Simulation summary

SrZn2Sb2(103) (space group I4/mmm) / r²SCAN / valence band maximum below the vacuum level 3.86 eV
lanthanum monotelluride (LaTe) (space group P63/mmc), spin-orbit: if heavy / the Boltzmann equation for a metal (on r²SCAN's electron-phonon coupling, with PBEsol's spin-orbit correction) / ρph(300 K) 41.67 μΩ·cm / phonon-limited resistivity at 300 K along the most conductive direction (r2SCAN, with any spin-orbit correction) 26.32 μΩ·cm / resistivity anisotropy ρ_max/ρ_min (r2SCAN, with any spin-orbit correction) 2.24 / electron MFP at 300 K (r²SCAN, incl. SOC correction if any) 6.6 nm / τ_Drude (300 K, r2SCAN, SOC-corrected where applicable) 13.1 fs / 300 K resistivity of 8-nm-wide square nanowires from r2SCAN, corrected for spin-orbit interaction where applicable 36.4 μΩ·cm; vs experiment: LaTe (NaCl type, Fm-3m): resistivity = 50 μΩ cm
Ag8SiS6 (space group Pna21) / r²SCAN / crystal density 6.05 g cm⁻³ / decomposition energy (negative if stable) -24 meV per atom / cohesive energy 3.32 eV atom⁻¹; vs experiment: density = 6.21 g/cm³ (theoretical density from lattice parameters)
YZr2Ru3 (space group P-3m1), spin-orbit: if heavy / phonons alone in r²SCAN, at 300 K / ρph(300 K) 4.26 μΩ·cm / electron MFP at 300 K (r²SCAN, incl. SOC correction if any) 36.8 nm
Ba3Cu4Sb4 (space group C2/m) / isotropic Eliashberg theory in r²SCAN / r2SCAN superconducting transition temperature from isotropic Eliashberg theory 0.0 K
Mn3Ni (space group P63/mmc) / r²SCAN / bulk modulus K 114 GPa
BiCd2O2(AsO4) (space group Cmc21) / phonons at Γ and the response to a field (r²SCAN) / static dielectric constant εs (AMSET input) 14.9 / effective POP energy 40 meV
AgGaSeS (space group Cc) / r²SCAN+rVV10 / lattice contribution to the thermal conductivity along a at 300 K (Boltzmann transport, r2SCAN functional) 0.63 W/m·K / phonon thermal conductivity along b at 300 K from r²SCAN Boltzmann transport calculations 0.56 W/m·K / lattice thermal conductivity along the c axis at 300 K (BTE, r2SCAN) 0.69 W/m·K / κ-weighted median phonon MFP (r2SCAN, BTE, 300 K) 3.4 nm / κL (avg., isotopically pure, 300 K, r2SCAN-BTE) 0.62 W/m·K / r2SCAN BTE 4ph share of heat-carrying phonon scattering at T = 300 K 31.6 %
Y5N (space group R-3m) / r²SCAN / formation energy from the elements -0.58 eV atom⁻¹
NiBe2 (space group Fddd) / r²SCAN / formation energy from the elements -0.33 eV atom⁻¹
Sc3TiN4 (space group Pm-3m) / r²SCAN / shear modulus G 183 GPa / Young's modulus 435 GPa
Ca4MnTiO8 (space group Cmmm) / harmonic phonons in HSE06 (as a correction to r²SCAN's, with PBEsol+U's Born charges) / HSE06 hybrid-functional frequency of the top Gamma-point mode excluding the LO shift 902 1/cm / largest imaginary phonon frequency (HSE06, given as negative, 0 if none) -112 1/cm / lowest zone-center optical phonon frequency (HSE06, imaginary shown as negative) -112 1/cm / wavenumber of the softest cell-doubling phonon with the HSE06 hybrid functional (negative when imaginary) -112 1/cm / HSE06 phonon cutoff frequency ω_max 903 1/cm
dirubidium trimolybdate (Rb2Mo3O10) (space group C2/c) / r²SCANh / formation energy from the elements -2.18 eV atom⁻¹
NaBaFe4As4 (space group Cmmm) / r²SCAN / crystal density 5.50 g cm⁻³ / decomposition energy (negative if stable) -4 meV per atom / cohesive energy 3.82 eV atom⁻¹ / electronic density of states at the Fermi level N(EF) 0.44 per eV per atom
KBaCoF6 (space group F-43m) / r²SCAN+U / maximum thickness-shear mode (TSM) coupling k² 0.1 %
Cu2GaBS4 (space group I-4), gap: HSE06, wavelength: 589, thickness: 500 / r²SCAN with independent particles and HSE06's gap, at 589 nm / refractive index n at 589 nm (below the direct band gap) 2.77 / Δn at 589 nm (for hν < direct Eg) 0.010